First-principles data

crystal  case  method  remark  log10[uptake rate on W(110) / uptake rate on Si3N4] at 150 °C  log10[uptake rate on W(110) / uptake rate on Si3N4] at 250 °C  log10[uptake rate on W(110) / uptake rate on Si3N4] at 350 °C
bare W(110) versus amorphous Si3N4 with 4.3 NH2 and 4.3 NH per nm²  initial uptake of tetrakis(dimethylamido)hafnium after the inhibitor (diethylamino)trimethylsilane (100 Pa; a layer with a one-molecule gap in each cell wherever it stays), precursor at 10 Pa  transition-state theory on optB88-vdW//r2SCAN+rVV10 (no better than guessing on published processes)  r2SCAN+rVV10 missed its lab check on sticking probabilities; first steps on ideal surfaces, not a film's selectivity; one patch of a glass that a learned potential made; the slab has a lower form; this approach missed its lab check on selectivity; uptake on W(110) may be too high  0.3  1.9  3.2